DFT results

| Formula | Symmetry | Case | Method | Remark | Result |
|---|---|---|---|---|---|
| C6H6INO | No. 4 | 1.5 GPa | HSE06+D3 | doubtful: the cell may not be fully relaxed | calculated smallest valence-to-conduction band gap at the same k-point 4.514 eV |
| Ca2GeTe4 | No. 11 | - | DFT-r2SCAN | - | density 4.783 g/cc; mean nearest-neighbour distance 2.760 angstrom; lattice parameter a 7.370 angstrom; lattice parameter b 7.670 angstrom; unit-cell edge length c 8.505 angstrom; β (conventional cell) 106.7 ° |